Computed values

Within HSE06, CuNaP₆O₁₆ in C2/m (remark: doubtful: the cell and its end members may not have kept one structure) is found to have an enthalpy of mixing ΔH_mix from the C2/m end members NaP₃O₈ and CuP₃O₈ of 12.94 meV atom⁻¹.